With MACE-MPA-0 (machine-learned potential), we obtain for tetragonal ZrSnO4 in I41md a mixing energy relative to SnO2 and ZrO2 in the P42/mnm structure of 53.69 meV per atom.